First-principles data

Crystal, Symmetry, Functional, Remark, Energy of mixing from NbPt and TaPt in the Pmma structure [meV/atom]
TaNb3Pt4, Fmm2, DFT (LDA), doubtful: it includes the strain energy of another functional's geometry, -2.364
Ta3NbPt4, #42, DFT (LDA), doubtful: it includes the strain energy of another functional's geometry, -2.455